Computed values

At the r2SCAN meta-GGA level, cubic Laves phase GdPt2 shows a mean net atomic charge of Gd from Bader analysis of 1.61 e and a mean net atomic charge of Pt from Bader analysis of -0.81 e.
At the r2SCAN meta-GGA level, BaAuSi [P-6m2] shows a heat of formation of -0.66 eV/atom.
According to r2SCAN+rVV10, Ca4BiAsN [I4mm] has a ρλ product along the least favorable axis of 48.7 ×10⁻¹⁶ Ω m².
At the HSE06 hybrid DFT level, RbTl2SeF [P21/m] shows a calculated energy band gap of 1.42 eV.
At the r2SCAN meta-GGA level, β-K3AlF6 shows a heat of formation of -3.44 eV/atom. Experimentally, K3AlF6 (I41/a) has a formation enthalpy of -795 kcal/mol (298 K).
At the r2SCAN meta-GGA level, Y6As3P2Te [C2/m] shows an abs. cross section per particle volume (small sphere in water, 400–700 nm) of 10 μm²/μm³ and an abs. cross section per particle volume (small sphere in water, 700–1350 nm) of 3.5 μm²/μm³.
According to r2SCAN+rVV10, rhombohedral AgSbTe2 has a ⟨ε_2^inter⟩ (800–2500 nm) of 24.
According to r2SCAN+rVV10, hexagonal K3Sb has a heat of formation of -0.55 eV/atom. Experimentally, it has a formation enthalpy of -188 kJ/mol (hexagonal DO18, 298 K).
At the r2SCAN meta-GGA level, Ba2Cu3P4 [Ibam] shows a plasma energy of 2.91 eV, a r.m.s. Fermi speed of 4.83 ×10⁵ m/s, a product of electrical resistivity ρ and carrier mean free path λ of 29.5 ×10⁻¹⁶ Ω m², a minimum plasma frequency of 2.34 eV, a maximum plasma energy ħω_p of 3.35 eV and a ρ × λ (best axis) of 23.6 ×10⁻¹⁶ Ω m².
According to r2SCAN meta-GGA, Sc3HfRh4 [R-3m] has a R(450 nm) of 31 %, a R(550 nm) of 38 %, a R(633 nm) of 52 % and a R(650 nm) of 54 %.
At the r2SCAN meta-GGA level, NiGeP3 [Cc] shows a Bader volume averaged over Ni sites of 11.6 Å3, a Bader volume averaged over Ge sites of 17.0 Å3 and a Bader volume averaged over P sites of 17.1 Å3.
According to r2SCAN shifted to the HSE06 gap, Yb2(CN2)3 [R-3c] has a long-wavelength index of refraction of 1.96, an ε_∞ of 3.84, a n at 589 nm of 2.06, a long-wavelength birefringence of 0.566, a birefringence (λ = 589 nm) of 0.632 and an Abbe number of 11.
At the r2SCAN meta-GGA level, Hf2Ti3C4 [C2/m] shows a cell volume per atom of 12.3 Å^3/atom.
At the r2SCAN meta-GGA level, ScMg16Al12 [I-43m] shows a N(E_F) of 0.39 per eV per atom.
According to r2SCAN meta-GGA, Zr3ZnN [Cmcm] has a spectral width of the hyperbolic regime of 0.00 eV and a ⟨ε_2^inter⟩ (800–2500 nm) of 26.
According to r2SCAN meta-GGA, FrTe2O6 [R-3m] has a distance between the nearest tellurium and oxygen atoms of 1.90 Å and a distance between the nearest francium and oxygen atoms of 3.22 Å.
According to r2SCAN meta-GGA, DyAuGe [P63mc] has a R(450 nm) of 60 %, a R(550 nm) of 63 %, a R(633 nm) of 58 % and a R(650 nm) of 57 %.
At the r2SCAN meta-GGA level, CaNb2Al4 [I4/mmm] shows an elastic tensor component C11 of 179 GPa, an elastic tensor component C12 of 74.5 GPa, an elastic tensor component C13 of 68.3 GPa, an elastic tensor component C33 of 138 GPa, an elastic tensor component C44 of 70.5 GPa and an elastic tensor component C66 of 101 GPa.
According to r2SCAN meta-GGA, Sc3Rh4Sb [R-3m] (remark: elastically unstable) has a volumetric mass density of 8.38 g/cm³.
According to r2SCAN meta-GGA, ZrCoAl [P-62m] has a saturation magnetization of 0.075 T and a spin polarization at E_F of 8 %.
At the r2SCAN meta-GGA level, TiCrB4 [Immm] shows an elastic tensor component C11 of 635 GPa, an elastic tensor component C12 of 90.7 GPa, an elastic tensor component C13 of 109 GPa, an elastic tensor component C22 of 657 GPa, an elastic tensor component C23 of 87.1 GPa and an elastic tensor component C33 of 382 GPa.
At the r2SCAN meta-GGA level, CoRh2Ir8 [C2/m] shows a bulk modulus K of 340 GPa.
At the r2SCAN meta-GGA level, Cu4AgAu [F-43m] (remark: metallic, and in good metals electrons carry most of the heat) shows a B/G of 3.20, a v_l of 4.21 km/s, a transverse sound velocity of 1.98 km/s, a Debye sound velocity v_D of 2.23 km/s, a Debye temperature (Θ_D) of 278 K and a κ_ph,min of 0.80 W/mK.
According to r2SCAN meta-GGA, PdAgAu2 [P4/mmm] has a ρλ product along the least favorable axis of 13.2 ×10⁻¹⁶ Ω m².